orthorhombic HfSrO3 in Cmcm, orthorhombic was studied in WC (remark: doubtful: it includes the strain energy of another functional's geometry), where its energy of formation equals -3.33 eV per atom. When HfSrO3 (monoclinic) is measured, the formation enthalpy is -1783.6 kJ/mol (298 K).
Within DFT-LDA, tetragonal Cu2Zr3Hf in P4mm, tetragonal is found to have a density of states within about 0.2 eV of the Fermi level of 0.623 states/eV per atom.
monoclinic Mo3S4SeTe in Cm, monoclinic (pressurized to 4 GPa) was studied in DFT-LDA, where its volume equals 17.6 Å³ per atom.
monoclinic CdCu2SiS2Te2 in C2, monoclinic (uniaxial strain ∥ [001]: -1%) was studied in AM05+U, where its energy relative to the unstrained cell equals 0.348 meV/atom and its uniaxial stress, positive in tension equals -0.463 GPa.
Within DFT (r2SCAN), trigonal In2V4CO in P-3m1, trigonal is found to have a resistivity from phonons at 300 K (in the basal plane) of 59.34 μΩ cm, a resistivity from phonons at 300 K (along c) of 71.68 μΩ cm, an electron-phonon coupling constant λ of 0.513 and an electrons' mean free path at 300 K of 4.033 nm.
orthorhombic AuIn4SbAs4 in Imm2, orthorhombic was studied in hybrid DFT (HSE06), where its energy of formation equals -0.17 eV per atom.
Within DFT (r2SCAN), tetragonal BiKF4 in P4/mmm, tetragonal is found to have a lowest optical phonon at the zone centre (negative if imaginary) of 53.17 cm⁻¹.
trigonal CuAgF6 in P312, trigonal was studied in hybrid DFT (HSE06), where its energy of formation equals -1.17 eV per atom.
Within DFT (PBEsol), tetragonal HgAgFrS2 in I-4m2, tetragonal (remark: without LO-TO splitting) is found to have a top optical phonon of 244 cm⁻¹.
Within DFT-LDA, orthorhombic TaNb2TiC4 in Pmmm, orthorhombic (remark: doubtful: it includes the strain energy of another functional's geometry) is found to have an energy of formation of -0.75 eV per atom.
chalcopyrite AlAgS2 ((001) in-plane biaxial strain of +2.4%) was studied in DFT (PBEsol), where its lowest optical phonon at the zone centre (negative if imaginary) equals 34.21 cm⁻¹, its mean lattice thermal conductivity at 300 K equals 1.065 W/(m K), its lattice thermal conductivity across the c axis at 300 K equals 1.128 W/(m K), its lattice thermal conductivity along the c axis at 300 K equals 0.939 W/(m K) and its mean lattice thermal conductivity at 300 K with a single isotope of each element equals 1.068 W/(m K).
Within rMGGAC, trigonal CoSrO6I in P312, trigonal (remark: doubtful: the result may owe much to the strain of another method's geometry) is found to have a calculated smallest direct gap of 2.636 eV.